Simulation summary

formula  symmetry  theory  volume [Å^3/atom]
Bi₂SrRa₃O₉  P3̄m1, no. 164  r2SCAN  17